DFT results

Pd3Hg (Pm-3m) by PBEsol -> C44 64.79 GPa, ν_VRH 0.392, longitudinal wave velocity of the polycrystalline aggregate 4.090 km s⁻¹, transverse wave speed cT in a polycrystalline solid 1.727 km s⁻¹, ΘD (elastic) 232.1 K
In5P4As (R3m) by PET-MAD-S 1.6 (machine-learned potential) -> C44 24.88 GPa